First-principles data

r2SCAN+U+rVV10 predicts that Ca5Mn3Cl16 in Cm, no. 8 has an electrons per atom (filled shells, Mn 3d) of 5.2, a band centre from the valence band top (filled shells, Mn 3d) of -2.66 eV, an electrons per atom (filled shells, Cl 3p) of 5.7 and a band centre from the valence band top (filled shells, Cl 3p) of -2.07 eV.